DFT results

Task: estimate the r2SCAN+rVV10 result for TiH2Te2 in C2/m.
Answer: field gradient Vzz (Ti) -3.01 ×10²¹ V/m², field gradient's asymmetry (Ti) 0.00, quadrupole coupling size (Ti) 18.0 MHz, highest NQR line (Ti) 3.86 MHz, field gradient Vzz (H) 3.22 ×10²¹ V/m² and field gradient's asymmetry (H) 0.00

Q: What does r²SCAN give for Ge3Hf3V2 in P63/mcm, hexagonal?
A: The field gradient Vzz (Hf) is 9.91 ×10²¹ V/m², the field gradient's asymmetry (Hf) is 0.89, the quadrupole coupling size (Hf) is 808 MHz, the highest NQR line (Hf) is 159 MHz, the field gradient Vzz (V) is -1.12 ×10²¹ V/m² and the field gradient's asymmetry (V) is 0.00.

Task: estimate the r2SCAN+rVV10 result for KNaIrBr6 in P312.
Answer: field gradient Vzz (K) -0.52 ×10²¹ V/m², field gradient's asymmetry (K) 0.00, quadrupole coupling size (K) 0.760 MHz, highest NQR line (K) 0.380 MHz, field gradient Vzz (Na) 0.43 ×10²¹ V/m² and field gradient's asymmetry (Na) 0.00

Q: What does r²SCAN give for Al2MnRh in P4/mmm, tetragonal?
A: The field gradient Vzz (Al) is -0.35 ×10²¹ V/m², the field gradient's asymmetry (Al) is 0.00, the quadrupole coupling size (Al) is 1.25 MHz and the highest NQR line (Al) is 0.374 MHz.

Task: estimate the r²SCAN result for YSc2PtGa3Ge2 in Amm2.
Answer: field gradient Vzz (Ge) -10.8 ×10²¹ V/m², field gradient's asymmetry (Ge) 0.06, quadrupole coupling size (Ge) 51.2 MHz and highest NQR line (Ge) 8.53 MHz

Q: What does r²SCAN give for CaS2 in I4/mcm?
A: The field gradient Vzz (Ca) is 0.046 ×10²¹ V/m², the field gradient's asymmetry (Ca) is 0.00, the quadrupole coupling size (Ca) is 0.045 MHz, the highest NQR line (Ca) is 0.010 MHz, the field gradient Vzz (S) is 26.1 ×10²¹ V/m² and the field gradient's asymmetry (S) is 0.02.

Q: What does r²SCAN give for AuZn11Zr in C2/m, monoclinic?
A: The field gradient Vzz (Zr) is -1.13 ×10²¹ V/m², the field gradient's asymmetry (Zr) is 0.64, the quadrupole coupling size (Zr) is 4.83 MHz and the highest NQR line (Zr) is 1.36 MHz.

Task: estimate the r²SCAN result for CTiW in P21/c, monoclinic.
Answer: field gradient Vzz (Ti) -1.35 ×10²¹ V/m², field gradient's asymmetry (Ti) 0.91, quadrupole coupling size (Ti) 8.06 MHz, highest NQR line (Ti) 1.57 MHz, field gradient Vzz (W) -10.5 ×10²¹ V/m² and field gradient's asymmetry (W) 0.46

Q: What does r²SCAN give for CoCr2MnSe6 in R3, rhombohedral?
A: The field gradient Vzz (Co) is -0.16 ×10²¹ V/m², the field gradient's asymmetry (Co) is 0.00, the quadrupole coupling size (Co) is 1.60 MHz, the highest NQR line (Co) is 0.344 MHz and the field gradient Vzz (Mn) is -0.02 ×10²¹ V/m².

Q: What does r2SCAN+rVV10 give for Tl2SeO3 (thallium(I) selenite) in C2/m, monoclinic?
A: The field gradient Vzz (Se) is -33.8 ×10²¹ V/m² and the field gradient's asymmetry (Se) is 0.08.

Q: What does r²SCAN give for FeNi15V4 in P4/mmm, tetragonal?
A: The field gradient Vzz (Fe) is 0.14 ×10²¹ V/m² and the field gradient's asymmetry (Fe) is 0.00.

Task: estimate the r2SCAN+rVV10 result for Br6PbSn2 in R-3m, rhombohedral.
Answer: field gradient Vzz (Pb) 4.24 ×10²¹ V/m², field gradient's asymmetry (Pb) 0.00, field gradient Vzz (Sn) 2.22 ×10²¹ V/m² and field gradient's asymmetry (Sn) 0.00